{"formula": "wurtzite GaN", "sg": "P63mc", "case": "As_N-B_Ga, charge +1, Cs symmetry, local vibrational mode: the 4th highest of 7, mostly of atoms other than the defect's B, in a phonon gap", "xc": "DFT (r2SCAN)", "remark": "its lab check passed, but had no case like this", "isotope shift of the harmonic wavenumber (¹⁰B in place of ¹¹B at the defect's B) [cm-1]": 1.0}
{"formula": "gaseous c-C5F10", "case": "name: decafluorocyclopentane", "xc": "binary-encounter-Bethe (BEB) theory on G0W0 levels//ωB97X-D3(BJ)", "remark": "not checked against measurements", "electron-impact ionization rate coefficient (Maxwellian electrons, kT = 2 eV) [m³/s]": 3.5e-17, "electron-impact ionization rate coefficient (Maxwellian electrons, kT = 3 eV) [m³/s]": 6.1e-16, "electron-impact ionization rate coefficient (Maxwellian electrons, kT = 5 eV) [m³/s]": 7.6e-15, "electron-impact ionization rate coefficient (Maxwellian electrons, kT = 10 eV) [m³/s]": 6.7e-14}
{"formula": "zinc-blende CdTe", "sg": "F-43m", "case": "Ru on Cd's site, net spin 0 μB at charge +2 and 1 μB at charge +1", "xc": "hybrid DFT (HSE06)", "remark": "such values missed their lab check", "emission width at 0 K (electron capture at charge +2) [eV]": 0.12}
{"formula": "β-Si3N4", "sg": "P63/m", "case": "Hf on Si's site next to Si on N's site, charge 0, spin 1/2, on the N site with 3 Si at a mean 1.74 Å, about C1 symmetry, nucleus: Si with 4 N at 1.71 to 1.76 Å, 3.49 Å from the atom with the most spin", "xc": "hybrid DFT (HSE06)", "remark": "the isotropic part lacks core polarization", "isotropic ²⁹Si hyperfine coupling a [MHz]": -10.3, "axial ²⁹Si hyperfine coupling b (A∥ = a + 2b) [MHz]": -0.30}
{"formula": "the aqueous cleavage of the Zn-O bond of Zn(OH)(H2O)2-OGa(OH)2(H2O) (a cluster model of an oxide of In, Ga, Zn or Sn, such as IGZO or ITO) by water", "case": "3 further explicit waters, in pure water, hydrolysis", "xc": "ωB97M-V/C-PCM//B3LYP-D4", "remark": "this method missed its lab check; includes the metal's uptake of water; the metal may hold too few waters; forms with a further bridge, which can be much lower, were left out", "Gibbs energy of the product complex relative to the separated reactants (25 °C) [kJ/mol]": 1.2}
{"formula": "Hf1 O4 Zr1", "sg": "Pc", "case": "C_O-La_Hf, polar orthorhombic phase, Hf and Zr in alternate (001) planes, charge +1, at a 4-fold site of O, C1 symmetry, local vibrational mode: the only one", "xc": "DFT (r2SCAN)", "share of the mode's kinetic energy (on the defect's C)": 0.66, "share of the mode's kinetic energy (on an O 1.50 Å from the defect's C)": 0.17, "share of the mode's kinetic energy (on an O 1.49 Å from the defect's C)": 0.14}
{"formula": "intermediate in the aqueous cleavage of the Si-O bond of Si(OH)3-OTi(OH)3 (a cluster model of a silicate of Ti) by H3PO4", "case": "3 further explicit waters, etchant at 1 mol/L, associative path; at this point: adduct", "xc": "ωB97M-V/SMD//B3LYP-D4", "Si-O Wiberg bond order (bond to the leaving group)": 0.64, "intrinsic atomic orbital charge on the central Si [e]": 1.86, "intrinsic atomic orbital charge on the leaving O [e]": -0.81}
{"formula": "TaB2", "sg": "P6/mmm", "case": "Sn migration by the vacancy mechanism, on Ta's site, paired with a vacancy of Ta", "xc": "DFT (r2SCAN)", "Bader charge of Sn (at the transition state) [e]": 0.94, "magnetic moment of Sn (at the transition state) [μB]": 0, "relaxation volume (at the transition state) [Å³]": 9.8, "shortest Sn-B distance (at the transition state) [Å]": 2.30, "shortest Sn-Ta distance (at the transition state) [Å]": 2.53}
{"formula": "homogeneous gas-phase silylation step SiF4 + Si2Cl6 → SiCl3SiF3 + SiCl3F", "xc": "ωB97X-D3(BJ)", "reaction entropy at 298 K and 1 bar [J/(mol K)]": 23.3, "zero-point contribution to the reaction enthalpy [kJ/mol]": -0.5}
{"formula": "reaction SiH3N(CH3)2* → N(CH3)2* + SiH3* on Si-terminated IrSi(011) (axes b < a < c) precovered with 19.1 Ir per nm²", "case": "1.57 nm² cell", "xc": "r2SCAN+rVV10//rev-vdW-DF2", "remark": "the same calculation in rev-vdW-DF2 missed its lab check on clean surfaces' barriers; only an estimate, as no saddle converged; a reactant or product has no intact minimum; further bonds break past the saddle", "energy of the transition state relative to the gas-phase reactant [eV]": -1.81}
{"formula": "the reaction MoO2Br2* + H* → MoO2Br* + HBr* on Mo(321) precovered with 10.8 H per nm²", "case": "1.11 nm² cell", "xc": "optB88-vdW//rev-vdW-DF2", "remark": "the same calculation in rev-vdW-DF2 missed its lab check on clean surfaces' barriers; it may split as it lands; a ligand has nearly left the adsorbed molecule; the layer rearranges into a higher form than its reference, and a lower one may exist; close to its periodic image, so may depend on the cell's size; the path's real top is probably higher; only an estimate, as no saddle converged", "activation barrier from the separately adsorbed reactants [eV]": 2.05}
{"formula": "non-crystalline Si2N2O", "case": "reaction Si-N + CH3OH → Si-OCH3 + H-N of one molecule with one Si-N bond, at one 1.75 Å bond picked as typical, with the attacked Si bonded to 1 O and 3 N, and the leaving N to 3 Si at angles of 87° and 134° to the bond", "xc": "r2SCAN+rVV10", "remark": "a learned potential made the glass; other bonds change too; the attacked bond doesn't fully break", "zero-point correction to the transition-state energy (relative to the free gas and the empty glass) [eV]": -0.01, "zero-point correction to the reaction energy (from the free gas and the empty glass) [eV]": 0.11}
{"formula": "Au1 Cu1", "sg": "P4/mmm", "case": "mode I cleavage on (110), L10 structure, cut between atomic planes 1.42 Å apart, with Cu outermost on one side and Au on the other", "xc": "DFT (r2SCAN)", "rigid separation energy (at a rigid opening of 0.15 Å) [J/m²]": 0.078, "rigid separation energy (at a rigid opening of 0.3 Å) [J/m²]": 0.258, "rigid separation energy (at a rigid opening of 0.45 Å) [J/m²]": 0.489, "rigid separation energy (at a rigid opening of 0.6 Å) [J/m²]": 0.741, "rigid separation energy (at a rigid opening of 0.7 Å) [J/m²]": 0.893, "rigid separation energy (at a rigid opening of 0.8 Å) [J/m²]": 1.062}
{"formula": "alpha-Al2O3", "sg": "R-3c", "case": "Ga on Al's site next to a vacancy of O, charge +1, spin 1/2, about C1 symmetry, nucleus: O with 3 Al at 1.85 to 1.98 Å and 1 Ga at 2.03 Å, 2.03 Å from the atom with the most spin", "xc": "PBEsol on HSE06 geometries", "remark": "this charge is never the stable one", "isotropic ¹⁷O hyperfine coupling a [MHz]": -20.8, "axial ¹⁷O hyperfine coupling b (A∥ = a + 2b) [MHz]": -7.93, "quadrupole coupling eQVzz/h of ¹⁷O [MHz]": 1.88, "net spin on the atom (in its Voronoi cell) [electrons]": 0.053}
{"formula": "amorphous InGaZnO_x (In/Ga/Zn molar ratio 2/3/1)", "case": "In atom (bonded to 5 O; to 6 O without the defect; 2.42 Å from the defect) at an O vacancy (charge 0; the missing O was bonded to 2 In and 2 Ga; nearest metals In at 1.9 Å, Ga at 1.9 Å, Ga at 2.4 Å, In at 2.4 Å and In at 3.6 Å)", "xc": "DFT (r2SCAN)", "remark": "such values missed their lab check, which had only other elements; a learned potential made the glass", "quadrupole coupling C_Q of ¹¹⁵In [MHz]": 154, "field-gradient asymmetry η": 0.76}
{"formula": "surface reaction cyclo[CH(SiH)CHCHCHCH]* → (C5H5)* + SiH* over the Si-terminated (110) plane of Mo5Si3", "xc": "harmonic transition-state theory on optB88-vdW//rev-vdW-DF2", "remark": "the same calculation in rev-vdW-DF2 missed its lab check on barriers", "log10 of the forward rate constant in s⁻¹ (200 °C)": 3.1, "log10 of the forward rate constant in s⁻¹ (300 °C)": 4.9, "log10 of the forward rate constant in s⁻¹ (400 °C)": 6.1, "log10 of the backward rate constant in s⁻¹ (300 °C, per site at unit coverages)": 6.7}
{"formula": "Hf1 O4 Si1", "sg": "I41/amd", "case": "Si_Hf-Y_Hf, charge -2, spin 1/2, about C1 symmetry, nucleus: Y with 8 O at 2.18 to 2.39 Å, part of the defect, 3.2 Å from the atom with the most spin", "xc": "hybrid DFT (HSE06)", "net spin on the atom (in its Voronoi cell) [electrons]": 0.000}
{"formula": "an O vacancy near the interface of Al2O3 on Ga-terminated GaAs(001)", "case": "4.7 Å into the amorphous Al2O3 from interface 2, the lower cation-terminated (001) face of GaAs against Al2O3, at a site bonded to 4 Al", "xc": "DFT (r2SCAN)", "remark": "one site in one model; one charge is only metastable; includes a wider rearrangement of the stack; not converged with the cell's size; a lower structure may be missing; the same calculation in HSE06 missed its lab check", "transition level above valence band of GaAs (+2/+1) [eV]": 1.25, "transition level above valence band of GaAs (+2/0) [eV]": 1.00}
{"formula": "gas-phase reaction between Pt(CH3)2(CO)2 and atomic O yielding Pt(CH2)(CH3)(CO)2 and OH by abstraction", "xc": "CCSD(T)//ωB97X-D3(BJ)", "remark": "the same calculation in ωB97M-V missed its lab check on transition metals' reaction enthalpies", "reaction enthalpy at 298 K [kJ/mol]": -18.1}
{"formula": "amorphous ternary oxide containing indium and gallium in a mole ratio of 1 to 2", "case": "Ga atom (neighbours O at 1.77, 1.86, 1.86 and 1.93 Å; nearest metal Ga at 3.15 Å), defect-free, quenched sample 7", "xc": "r2SCAN ΔSCF", "remark": "not checked against measurements; a learned potential made the glass", "core-level Ga 2p binding-energy shift (relative to its element's mean in the defect-free film) [eV]": -0.18}
{"formula": "regular Si-O bond near the interface of SiO2-covered Si0.5Ge0.5(001) strained to the Si lattice constant", "case": "0.6 Å into the Si0.5Ge0.5 from interface 1, total charge 0, reaction: Si-O + H2O → Si-OH + H-O", "xc": "hybrid DFT (HSE06)", "remark": "one path at one site in one model; not checked against measurements", "forward barrier [eV]": 1.58, "reverse barrier [eV]": 0.57, "reaction energy (final less initial state) [eV]": 1.00}
{"formula": "hydroxylated m-HfO2(-111) with 2.3 terminal and 2.3 bridging OH groups per nm²", "case": "band of the wag of CH2 bonded to two C (one mode per cell) at the reacting site after the step O-H* + Si(nPr)Cl3 → O-Si(nPr)Cl2* + HCl, 1.3 nm² cell", "xc": "DFT-PBEsol", "remark": "such values missed their lab check in r2SCAN+rVV10; the product may have lower forms", "harmonic wavenumber [cm-1]": 1293}
{"formula": "Al1 C1 Ti2", "sg": "P63/mmc", "case": "Fe_Ti", "xc": "RPBE on r2SCAN geometries", "remark": "not checked against measurements", "solution energy (against bulk Fe and bulk Ti) [eV]": 1.89}
{"formula": "gas-phase dissociative electron attachment e⁻ + Sc(NEtMe)2(OH) → Sc(NEtMe)(OH) + NEtMe⁻", "xc": "r2SCAN-D4//ωB97X-D3(BJ)", "remark": "not checked against measurements", "thermochemical threshold energy at 0 K [eV]": 2.96}